{"formula": "Zr/Ge (111) stack", "xc": "r2SCAN with HSE06 band edges", "electron barrier [eV]": 0.486, "hole barrier [eV]": 0.166}
{"formula": "Mo(110) on Ta2O5(110) (B-type pentoxide structure)", "xc": "r2SCAN+rVV10 with HSE06 band edges", "electron barrier [eV]": 0.913}
{"formula": "CoPt (001)/NiO (100) Schottky contact", "xc": "r2SCAN+rVV10 with HSE06 band edges", "remark": "this method failed a lab check: a barrier's change between two metals on one substrate", "electron barrier [eV]": 2.51, "hole barrier [eV]": 2.11}
{"formula": "Fm-3m Ag(110) on Ama2 Sr2SnS4(010)", "xc": "r2SCAN+rVV10 with HSE06 band edges", "remark": "this method failed a lab check: a barrier's change between two metals on one substrate", "electron barrier [eV]": 1.34, "hole barrier [eV]": 2.25}
{"formula": "PtSn2 (110)/KO (010) Schottky contact", "xc": "r2SCAN+rVV10 with HSE06 band edges", "remark": "this method failed a lab check: a barrier's change between two metals on one substrate", "electron barrier [eV]": 3.31, "hole barrier [eV]": 0.926}
{"formula": "Cu (111)/Sr-ended SrHfO3 (010) interface", "xc": "r2SCAN+rVV10 with HSE06 band edges", "electron barrier [eV]": 2.53}
{"formula": "Pm-3m LaZn(110) on P21 HfZrO4(10-2) [ferroelectric hafnia (210)]", "xc": "r2SCAN+rVV10 with HSE06 band edges", "remark": "this method failed a lab check: a barrier's change between two metals on one substrate", "electron barrier [eV]": 1.07, "hole barrier [eV]": 4.65}
{"formula": "Ta (110)/GaP (110) Schottky contact", "xc": "r2SCAN+rVV10 with HSE06 band edges", "remark": "this method failed a lab check: a barrier's change between two metals on one substrate", "electron barrier [eV]": 1.08, "hole barrier [eV]": 1.13}
{"formula": "Os (0001)/AlInAs2 (100) [zincblende (110)] Schottky contact", "xc": "r2SCAN+rVV10 with HSE06 band edges", "remark": "this method failed a lab check: a barrier's change between two metals on one substrate", "electron barrier [eV]": 0.148, "hole barrier [eV]": 1.25}
{"formula": "TiN (100)/tetragonal PbTiO3 (210) Schottky contact", "xc": "r2SCAN+rVV10 with HSE06 band edges", "remark": "this method failed a lab check: a barrier's change between two metals on one substrate", "electron barrier [eV]": 0.283, "hole barrier [eV]": 2.57}
{"formula": "Dy/SiGe (110) stack", "xc": "r2SCAN with HSE06 band edges", "remark": "4f levels left out", "electron barrier [eV]": 0.728, "hole barrier [eV]": 0.307}
{"formula": "TiRu (100)/BeSiN2 (010) Schottky contact", "xc": "r2SCAN+rVV10 with HSE06 band edges", "remark": "this method failed a lab check: a barrier's change between two metals on one substrate", "electron barrier [eV]": 2.65, "hole barrier [eV]": 3.85}